First-principles data

r2SCAN predicts that La4Si3 (space group I-43d, no. 220) (wavelength: 1064, thickness: 10) has a power reflection coefficient at 1064 nm of 53 %, a −ε′/ε″ (1064 nm) of 0.00, a color coordinate L* of 73, a CIELAB a* of -1, a b* color value (+ yellow, − blue) of 0.00 and a CIELAB chroma of 1.